Formula  System  Method  Remark  Result
pristine Pt(111)  ordered monolayer of the carboxylic acid C12H24O2 (R-COOH → RCOO* + ½ H2, R = undecyl)  r2SCAN+rVV10 on rev-vdW-DF2 geometries  not checked against measurements; a small difference, which magnifies errors  reaction energy ΔEr per molecule inserted into the monolayer (from 3.75 to 4.28 molecules/nm², negative if downhill) -1.4 eV; reaction energy ΔEr per molecule inserted into the monolayer (from 4.28 to 5.00 molecules/nm², negative if downhill) -1.3 eV
hydroxylated m-ZrO₂(1̄11), 4.5 bridging OH groups per nm²  ordered monolayer of the silanetriol C6H8O3Si (O-H* + R-Si(OH)3 → O-Si(OH)2R* + H2O, R = phenyl)  BEEF-vdW on rev-vdW-DF2 geometries  not checked against measurements; the silanes aren't cross-linked; a small difference, which magnifies errors; at one density or more, includes a rearrangement of the surface; at one density or more, protons moved, so the layer isn't quite the equation's product  reaction energy ΔEr per molecule inserted into the monolayer (from 2.25 to 4.51 molecules/nm², negative if downhill) -0.3 eV